{"compound": "hydrogen-passivated Si(100)-2×1 surface with a single H on every dimer atom", "system": "Ga atom (in Cl3Ga; bonded to 3 Cl, and to Si of the surface) of reacted GaCl3 (inserted into a surface Si-Si bond), adsorbed at a surface density of 0.85 × 10¹⁴ per cm²", "method": "r2SCAN+rVV10", "remark": "other products may be lower", "min. Ga-Cl bond distance [angstrom]": 2.15, "Ga-Cl bond length (max) [angstrom]": 2.56, "r(Ga_ads–Si_surf) [angstrom]": 2.37, "vertical offset Δz from the highest non-H atom of the pre-adsorption surface [angstrom]": 2.3}
{"compound": "clean Ir(111)", "system": "Ga atom (in Cl2Ga; bonded to 2 Cl, and to 2 Ir of the surface) of reacted GaCl3 (split into Cl2Ga (on Ir) and Cl (on Ir)), adsorbed at a surface density of 0.98 × 10¹⁴ per cm²", "method": "r2SCAN+rVV10", "remark": "other products may be lower", "min. Ga-Cl bond distance [angstrom]": 2.12, "Ga-Cl bond length (max) [angstrom]": 2.38, "r(Ga_ads–Ir_surf) [angstrom]": 2.48, "vertical offset Δz from the highest non-H atom of the pre-adsorption surface [angstrom]": 2.1}
{"compound": "bare, unpassivated amorphous InGaZnO4", "system": "Ga atom (bonded to 3 Cl, and to 2 O of the surface) of intact adsorbed GaCl3, adsorbed at a surface density of 0.86 × 10¹⁴ per cm²", "method": "r2SCAN+rVV10", "remark": "one small patch, and a learned potential made the glass; partly dissociated, with a bond stretched by over 18%", "min. Ga-Cl bond distance [angstrom]": 2.15, "Ga-Cl bond length (max) [angstrom]": 2.52, "shortest adsorbate–surface Ga–O distance [angstrom]": 1.91, "longest Ga–O bond length to the surface [angstrom]": 1.97, "vertical offset Δz from the highest non-H atom of the pre-adsorption surface [angstrom]": 0.1}
{"compound": "silanol-terminated SiO2 (α-cristobalite, (101) face) with 4.9 single ≡Si–OH sites per nm²", "system": "Ga atom (bonded to 3 Cl, and to O of the surface) of intact adsorbed GaCl3, adsorbed at a surface density of 0.61 × 10¹⁴ per cm²", "method": "r2SCAN+rVV10", "min. Ga-Cl bond distance [angstrom]": 2.12, "Ga-Cl bond length (max) [angstrom]": 2.16, "r(Ga_ads–O_surf) [angstrom]": 2.00, "vertical offset Δz from the highest non-H atom of the pre-adsorption surface [angstrom]": 1.8}